Crystal & System & Method & Remark & Result \\
\hline
bare α-Al2O3(0001) & C atom (in CH3; bonded to 3 H, and to Al of the surface) of reacted SiMe3(OMe) (split into C3H9OSi (on Al and O) and CH3 (on Al)), coverage 0.73 per nm² & PBEsol ΔSCF on r2SCAN+rVV10 geometries & not checked against measurements; other products may be lower & core-level C 1s binding-energy shift (relative to C bonded to 3 H and Si in gaseous SiMe3(OMe)) -1.67 eV \\
thermal ALD of IrSi on Si-terminated IrSi(011) (axes b < a < c) from Ir(acac)(CO)2, then SiH3Cl & doses: 10 Pa for 2 s then 100 Pa for 10 s, with 5 s purges, acac: acetylacetonate & a mean-field microkinetic model on r2SCAN+rVV10//rev-vdW-DF2 (worse than guessing on published processes) & this model missed its lab check; growth from the precursor alone may be false; the precursor already loosens a ligand as it lands; the model has no sink for the precursor's carbon, so any that stays limits growth; some by-products' volatility is assumed; saturation is unsure, as dense layers rebuild the surface; self-limited growth, off the film's composition, with solid SiO2 favoured & net Ir growth per cycle (300 °C) 0.75 atoms/nm²; net Si growth per cycle (300 °C) 1.2 atoms/nm²; net Ir growth per cycle (400 °C) 15 atoms/nm²; net Si growth per cycle (400 °C) 25 atoms/nm² \\